DFT results

Si(111)–SrSi interface; r2SCAN; interface energy: 0.494 J/m²
CoSi2 on CdSe(000-1); r2SCAN; interface energy: 1.59 J/m²
InAs(110)–CoSi interface; r2SCAN; interface energy: 1.82 J/m²
GaAs(001)–Mg interface; r2SCAN; interface energy: -0.124 J/m²